Crystal & Space group & System & Functional & Debye temperature from elastic constants [K] \\
\hline
Hf5Ir & C2/m & on the lattice of Ta5Ir & GGA-PBEsol & 230.1 \\
Y$_{3}$Pt$_{3}$Sn & #63 & - & GGA-PBEsol & 183.0 \\
Mg$_{4}$La$_{2}$PtLi & #38 & - & r²SCAN & 242.7 \\
ScAg2SbS4 & P2/m & - & GGA-PBEsol & 247.1 \\